DFT results

At the DFT-r2SCAN level, Y4Sb2Se3 in P-43m, cubic shows a V/N of 36 Å³ per atom.
At the DFT-PBE level, TiSiO4 in Cmmm, orthorhombic (-0.8% biaxial strain in the (001) plane) shows a V/N of 9 Å³ per atom.